Q: What does TPSS give for a neutral vacant O site (Va_O) (next to 1 Cd, 1 Mg and 2 Sn) in Mg3CdSn2O8 in C2/m (28-atom supercell, elemental reference states) (remark: doubtful: it includes the strain energy of another functional's geometry)?
A: The energy of formation is 4.36 eV.

Q: What does mBEEF give for a neutral vacant In site (Va_In) in BaAg2InSe4 in I-42m (32-atom supercell)?
A: The electronic density of states near the Fermi level (within about 0.4 eV) is 0.345 states/eV per atom.

Task: estimate the LDA result for Mg substituting for Ag in RbAgHgSe2 in C2/m (1 in 6) (remark: doubtful: it includes the strain energy of another functional's geometry).
Answer: substitutional energy -1.48 eV

Q: What does LDA give for the (110) face of ScZrZn2 in Fm-3m (film thickness 9.3 Å)?
A: The E_surf is 1.72 J/m^2.

Task: estimate the r2SCAN+D3(BJ) result for S substituting for Se (3-fold site) in In3Se4 in R-3m (1 in 16).
Answer: electronic density of states near the Fermi level (within about 0.4 eV) 0.169 states/eV per atom

Q: What does HSE06 give for Cd incorporated on the Ag sublattice (Cd_Ag) (site 2 of 2) in Mg4Ag3Ga in P4/mmm (sublattice concentration 1/12) (remark: doubtful)?
A: The electronic density of states near the Fermi level (within about 0.4 eV) is 0.248 states/eV per atom.

Task: estimate the HSE06 result for the neutral Cu interstitial (Cu_i) in InGa6P2As5 in Imm2 (28-atom supercell).
Answer: calculated largest eigenvalue gap in the neighborhood of the Fermi level 0.999 eV and calculated energy of the lowest unoccupied state relative to the highest occupied state 0.000 eV

Q: What does HSE12s give for the (010) face of BaMg5Pt2 in Immm (film thickness 8.2 Å)?
A: The work function Φ is 3.19 eV.

Q: What does r2SCAN give for Nb8CN4 in P4/mmm?
A: The a-axis lattice constant is 4.360 Å and the lattice parameter c is 8.791 Å.

Q: What does PET-OMat-S (machine-learned potential) give for MnGaSi in I4/mmm (remark: without LO-TO splitting)?
A: The highest-frequency Γ mode without LO–TO splitting is 432 cm⁻¹.

Q: What does r2SCAN+rVV10 give for Ge3O4 in Pbam?
A: The calculated bandgap energy is 1.72 eV.

Q: What does LDA give for Se incorporated on the S sublattice (Se_S) (site 4 of 6) in TlSbP2S6 in P21 (sublattice concentration 1/24) (remark: doubtful: it includes the strain energy of another functional's geometry)?
A: The substitutional energy is 0.50 eV.

Task: estimate the PBEsol result for Cl incorporated on the S sublattice (Cl_S) (site 2 of 2) in silver aluminum sulfide in Pna21 (sublattice concentration 1/16).
Answer: substitutional energy 1.67 eV

Task: estimate the revTPSS result for the (110) face of SrCaMgAsSb in Cmc21 (film thickness 8.7 Å).
Answer: EA 2.12 eV

Task: estimate the r2SCAN result for the neutral N interstitial (N_i) in TiPt6Ga in P4/mmm (32-atom supercell, elemental reference states).
Answer: energy of formation 2.63 eV

Task: estimate the HSE06 result for the (010) face of MnP-type vanadium monosulfide (film thickness 6.3 Å).
Answer: work function Φ 4.48 eV